First-principles data

compound & space group & case & method & remark & result \\
\hline
Cu substituting for Al at the Σ5 (210)[001] symmetric tilt grain boundary in CsCl-type NiAl & - & one solute atom per 0.73 nm² & GGA-PBEsol & not checked against measurements & lowest segregation energy, referenced to a substitutional site in bulk NiAl (negative values favour segregation) -0.08 eV \\
layered hexagonal (held flat) GaN with Be on 25% of the cation sites and Sn on 25% of the cation sites & - & stress-free, one quasi-random Ga24Be12Sn12N48 cell & r2SCAN+rVV10 & not checked against measurements & energy referenced to the wurtzite polymorph 354.1 meV per formula unit \\
Zr2Al2O7 in the amorphous state & - & one N2 molecule, at rest in the lowest-energy site of one cell, centered 2.17 Å from the nearest atom of the pristine glass, shortest contact N–Zr 2.47 Å & r2SCAN+rVV10 & a learned potential made the glass; bonds of the glass change; for the intact gas, which may also react with the glass & maximum guest harmonic frequency in the frozen-host approximation 2420 1/cm; ω_harm of the guest (2nd highest mode, fixed host) 320 1/cm; guest harm. vib. freq. (3rd highest, glass fixed) 280 1/cm; guest harm. vib. freq. (4th highest, glass fixed) 250 1/cm; guest harm. vib. freq. (5th highest, glass fixed) 240 1/cm; guest harm. vib. freq. (6th highest, glass fixed) 200 1/cm \\
ZrHfO4 & Pc & V_O–V_O complex, first O site with 2 Hf and 1 Zr neighbours (average 2.11 Å), second O site with 2 Hf and 2 Zr neighbours (average 2.19 Å), total moment 0 μB in the +2 charge state and 1 μB in the +1 state & r²SCAN & a lower electronic state was found; from an extrapolated curve; such barriers missed their lab check, and real ones can be far lower & ΔEb for electron capture, q = +2 (classical, from potential energy curves along the configuration coordinate) 0.03 eV \\
silanol-terminated SiO2 (α-cristobalite, (101) face) with 4.9 single ≡Si–OH sites per nm² & - & O atom (in C7H9MgO3; bonded to 2 O) of the adsorbed product of the step O-Mg(EtCp)* + O3 → O-Mg(EtCpO3)* (earlier: Mg(EtCp)2 binds at O-H and loses EtCp as EtCpH), areal coverage of 0.61 per square nanometer & PBEsol ΔSCF on r2SCAN+rVV10 geometries & its lab check passed, but had no case like this; the product may have lower forms; less sure, as electrons probably drifted into a level that the hole pulls down & binding energy Eb of the oxygen 1s level with respect to the vacuum level of the surface without adsorbates (calibrated to one measured line) 538.94 eV; ΔEB(O 1s) relative to the substrate line 1.00 eV \\
Al3YN4 & Cm & Ba_Y, alloy with an ordered atomic arrangement & r²SCAN & - & Bader charge on Ba for defect charge state q = +1 1.35 e; Bader charge on Ba for defect charge state q = 0 1.29 e; Bader charge on Ba for defect charge state q = -1 1.23 e \\
amorphous Ga-Zn-O with Ga:Zn = 1:1 & - & Ga atom (bonded to 4 O; 3.96 Å from the defect) at an O vacancy (charge 0; the missing O was bonded to 4 Zn; nearest metals Zn at 1.8 Å, Zn at 1.8 Å, Zn at 1.9 Å, Zn at 3.0 Å and Ga at 3.3 Å) & r²SCAN & not checked against measurements; a learned potential made the glass; with the core hole its sign may differ & Ga 1s XPS binding energy shift (initial-state approximation) referenced to the mean of all Ga sites in the defect-free film -0.38 eV; initial-state contribution to the Ga 1s binding energy shift, referenced to the same atom with no defect present -0.16 eV \\
free-standing (110)-cut membrane of rutile-structured TiO2 (P42/mnm) comprising 6 cationic layers & - & 1 Ge_Ti in a bare 2×1 cell of 38 Å², dopants in the first subsurface cation layer & r2SCAN+rVV10 & not checked against measurements; the k-mesh can miss a band edge & IE (dopant-side face) 7.59 eV; ionization potential on the side away from the dopants 7.62 eV; EEA at the dopant-side face 5.40 eV; χ (surface far from the dopants) 5.42 eV; computed band-gap energy (counting any surface states) 2.19 eV \\
ZrSiO4 & I4_1/amd & B_O & G0W0 from r2SCAN + r2SCAN relaxation energies & an unsure finite-size correction; the host's gap may be too narrow; not converged with the cell's size; not checked against measurements & ε(5+/3+) − Ev 2.90 eV \\
gas-phase proton-transfer reaction Sn(CH3)4 + HCl → Sn(CH3)3Cl + CH4 & - & - & PW6B95-D3(BJ)//ωB97X-D3(BJ) & - & ΔrH(298 K) -135.9 kJ/mol \\
Ru(0001), with a quarter layer of O in hcp hollows (2×2) & - & band of the symmetric N-C stretch of CH3 bonded to N (4 modes per cell) at the reacting site after the step Ti(NMe2)4 → Ti(NMe2)3* + NMe2*, 1.0 nm² cell & GGA-PBEsol & the product may have lower forms & mean bond distance of the stretching bonds 1.451 Å \\
hydroxylated monoclinic ZrO2(001), with 7.5 bridging OH per nm² & - & O atom (in C2H3O2; bonded to C, and to Zr of the surface) of reacted acetic acid (split into C2H3O2 (on Zr) and H (on O)), coverage 0.93 per nm² & r2SCAN ΔSCF on r2SCAN+rVV10 geometries & its lab check passed, but had no case like this; other products may be lower & binding energy Eb of the oxygen 1s level with respect to the vacuum level of the surface without adsorbates (calibrated to one measured line) 536.57 eV; ΔEB(O 1s) relative to the substrate line 1.55 eV; initial-state term of ΔEB(O 1s) relative to the substrate line 0.32 eV; ΔBE_final(O 1s) vs. substrate peak 1.23 eV \\
chlorine substituting for oxygen in amorphous indium gallium zinc oxide (In:Ga:Zn = 5:1:3) & - & O site, original bond lengths 2.10 Å (Zn) and 2.10, 2.12, 2.33 Å (In) & HISS & a learned potential made the glass; not checked against measurements; one site in one model; includes a lasting rearrangement of the glass & Fermi level, counted upwards from the conduction band minimum, at which the ion takes two electrons and parts into a neutral O vacancy and a distant ion (charge +1) 0.70 eV \\
Si-site-doped SiGe (F-43m) with 7.3×10²⁰ Mg atoms per cm³ (3.12% of that sublattice) & - & ordered alloy, periodically repeated neutral dopants, lattice constants fixed at the undoped r2SCAN values, no SOC & TASK on r2SCAN geometries & the same calculation in HSE06 missed its lab check & computed shift in bandgap energy from the undoped to the doped crystal (host-like band edges) -0.207 eV \\
a-In–Ga–Zn–O with cation ratio In:Ga:Zn = 2:1:2 & - & O atom (bonded to 1 In and 2 Zn; 1.64 Å from the defect) at interstitial H (charge +1; as a hydroxyl; nearest metals Zn at 2.5 Å, In at 2.6 Å, In at 2.7 Å, Zn at 2.9 Å and In at 3.1 Å) & LAK on r2SCAN geometries & such values missed their lab check; a learned potential made the glass & ¹⁷O NMR quadrupolar coupling parameter C_Q -2.72 MHz \\
free-standing (011) slab of polar orthorhombic (Pca21) HfO2 with 8 cation layers & - & polar c direction, ε∥ = +1.5% (biaxial), each 38 Å² cell carrying 1 extra OH⁻ on its positive surface and 1 extra H⁺ on its negative surface & LDA on r2SCAN+rVV10 geometries & not checked against measurements; the bare film is only metastable & ΔE_rxn per pair of charges added to the faces (clean-slab reference, H2O consumed, exothermic if negative) -2.837 eV \\